First-principles data

According to DFT-PBE, Co replacing Ni (next to 4 Pt and 6 Si) in monoclinic ordered PtNiGe0.75Si1.25 in Pm (1 in 8) (remark: doubtful: it includes the strain energy of another functional's geometry) has a ΔE_sub of -0.12 eV.
According to HSE06@PBE, trisodium oxybromide antiperovskite has a theoretical E_g of 3.49 eV.
At the PBE+D3(BJ) level, As replacing S in hexagonal ordered W0.5Mo0.5SSe in P-6m2 (under +1.5% of biaxial strain in the (0001) plane (on the ordered crystal's own axes), 25% As) shows a cell length a of 3.262 Å, a unit-cell edge length c of 12.29 Å, an average bond length at the dopant site (3 nearest neighbors) of 2.579 Å and a ΔV/V (per-atom volumes) of -0.443 %.
At the WC level, a two-dimensional crystal of W2MoTeS3Se2 (remark: doubtful: it includes the strain energy of another functional's geometry) shows a ΔE_f of -0.69 eV/atom.
At the optB88-vdW level, Al replacing Ge (site 3 of 5) in trigonal ordered Ge0.625Si0.375 in P3m1 (5% Al) shows a theoretical gap between the highest occupied and lowest unoccupied levels of 0.000 eV.
According to r2SCAN+D3(BJ), orthorhombic silicon diphosphide in Pbam has an effective mass of electrons of 0.32 mₑ.
According to DFT-r2SCAN, Be2TeSe in P-4m2 has an average ε_∞ of 6.286 and a polarization-averaged long-wavelength refractive index of 2.507.
According to DFT-r2SCAN, a two-dimensional crystal of InTe (indium monotelluride) has an E_vac − E_VBM of 5.27 eV.